formula; symmetry; case; method; result
Co1 Nb1 Ru1; P63/mmc, No. 194; -; HISS; calculated E_gap 0.0 eV
Ag2 Au5 Mg1; C2/m, No. 12; neutral vacancy on the Mg sublattice, 32-atom supercell; hybrid DFT (HSE06); electronic DOS in a window of about ±0.4 eV centered on the Fermi energy 0.254 states/eV per atom